DFT results

Q: What does DFT-r2SCAN give for Co substituting for Mg in chalcopyrite MgSiP2 (space group I-42d) (1 in 16)?
A: The total magnetic moment per cell is 3 Bohr magnetons and the highest spin magnetic moment among all atomic sites is 2.258 Bohr magnetons.

Q: What does HISS give for the (101) face of tetragonal Fe₅Ir (space group No. 123) (10.7 Å film)?
A: The net magnetic moment μ is 2.74 μ_B/atom.

Q: What does DFT-r2SCAN give for a neutral Mg vacancy in BaMg2Bi2 (space group I4/mmm) (45-atom cell)?
A: The average outward movement of the atoms coordinating the defect site is -0.054 Å and the maximum change in position of a host atom is 0.171 Å.

Task: estimate the SG4 result for substitutional Sb on the P site (site 1 of 3) in rhombohedral AlAs₂B₄P₃ (space group No. 160) (1 in 12).
Answer: substitution energy E_sub 1.66 eV

Task: estimate the GAM result for Ru substituting for In (next to 4 P) in In3Al3P5Sb (space group Pm) (1 in 6) (remark: doubtful: it includes the strain energy of another functional's geometry).
Answer: substitution energy E_sub 1.62 eV

Q: What does DFT-PBEsol give for LaCu2Si2 (space group Fmmm)?
A: The bulk modulus B0 is 119 GPa.

Q: What does DFT-PBEsol give for the (110) face of tetragonal FePt₄Rh₅ (space group No. 123) (7.7 Å film) (remark: not the ground state)?
A: The work function Φ is 5.38 eV.

Task: estimate the DFT-r2SCAN result for Co2RhAg2Al5 (space group Amm2).
Answer: electronic DOS in a window of about ±0.4 eV centered on the Fermi energy 0.324 states/eV per atom

Task: estimate the DFT-PBEsol result for tetragonal AgCuSr (space group No. 119) (remark: without LO-TO splitting).
Answer: highest-frequency Γ mode without LO–TO splitting 208 1/cm

Q: What does DFT-HSE06 give for BeP2 (space group P21/c)?
A: The formation enthalpy is -0.41 eV atom⁻¹.

Q: What does DFT-r2SCAN give for a neutral Ti-on-Zr antisite in ZrTiN2 (space group I41/amd) (32-atom cell)?
A: The average outward movement of the atoms coordinating the defect site is -0.051 Å and the maximum change in position of a host atom is 0.060 Å.

Q: What does DFT-HSE06 give for substitutional Ta on the Nb site in cubic K₂NbO₆Sn (space group No. 225) (1 in 4)?
A: The electronic DOS in a window of about ±0.4 eV centered on the Fermi energy is 0.406 states/eV per atom.